{"formula": "In4PAsSb2", "sg": "C2, #5", "xc": "SCAN", "remark": "doubtful: it includes the strain energy of another functional's geometry", "energy relative to the I-42m order [meV/atom]": -18.67}
{"formula": "Cu2GaMnSe4", "sg": "Aem2", "xc": "CHGNet 0.3.0 (machine-learned potential)", "remark": "not the ground state", "energy relative to the I-42m order [meV/atom]": 6.499}
{"formula": "ordered In0.75Al0.25Sb", "sg": "Pmm2, #25", "xc": "r2SCAN", "energy relative to the I-42m order [meV/atom]": 2.841}
{"formula": "NaCd2InS4 (sodium cadmium indium sulfide)", "sg": "Pmm2, #25", "xc": "SevenNet-l3i5 (machine-learned potential)", "energy relative to the I-42m order [meV/atom]": 49.60}